Computed values

| crystal | case | functional | remark | migration energy of the Cu–vacancy pair on Ru sites along [2-1-10] [eV] | migration energy of the Cu–vacancy pair on Ru sites along [01-10] [eV] | energy barrier for Cu interstitial or interstitialcy migration along [2-1-10] [eV] | energy barrier for Cu interstitial or interstitialcy migration along [01-10] [eV] |
|---|---|---|---|---|---|---|---|
| Cu diffusion along the coincidence interface of Ru(0001) with β-Si3N4(0001) | 25:3 heterointerface supercell, azimuthal angle 30°, misfit strain of 2.6% and 2.6% accommodated in Si3N4 | PBEsol | the same calculation in r2SCAN missed its lab check; an idealized interface | 2.43 | 2.43 | 2.27 | 2.27 |